Within GGA-PBEsol, Zn3S2Se (I-4m2) (biaxially strained by -1.5% in the (001) plane, cell otherwise fixed) is found to have a directionally averaged hole effective mass (harmonic mean) of 0.318 m0, an energy relative to the unstrained structure of 5.713 meV/atom and a mean in-plane stress σ∥ (positive = tensile) of -2.602 GPa. Within GGA-PBEsol, NiCuAl2 (P4/mmm) (remark: without LO-TO splitting) is found to have a top zone-centre optical mode of 356 1/cm.